Simulation summary

Hf2MoB6 (space group P6/mmm) | DFT (r2SCAN) | colour CIELAB (L*): 74 | colour CIELAB (a*): 4 | colour CIELAB (b*): 2 | colour CIELAB (C*): 4